Calculated properties

Sc2SiSe [R-3m], -1.5% uniaxial strain parallel to [11-20] | DFT (r2SCAN) | lattice constant c: 19.43 Å | density: 3.974 g/cm³ | mean distance to the nearest neighbour: 2.711 Å | shortest distance from Sc to its first shell of neighbours: 2.686 Å | longest distance from Sc to its first shell of neighbours: 2.809 Å | mean transverse strain: 0.423 %